Computed values

Within DFT (PBEsol), tetragonal Be$_{3}$Fe (P4/mmm) (-1.6% uniaxial strain along [110]) (remark: not the ground state) is found to have a density of states within about 0.4 eV of the Fermi energy of 0.513 states/eV per atom, a max. Γ phonon freq. (computed cell) of 627.6 cm^-1, a maximum spin magnetic moment on a single atom of 0.950 Bohr magnetons, an elastic strain energy of 1.892 meV per atom and a uniaxial stress σ (positive in tension) of -4.881 GPa.